[DFT-r2SCAN] Hf2Ni3AuAl2 (P3m1): σ_abs/V for a small spherical nanoparticle in water at λ = 400–700 nm = 12 μm²/μm³, σ_abs/V for a small spherical nanoparticle in water at λ = 700–1350 nm = 7.2 μm²/μm³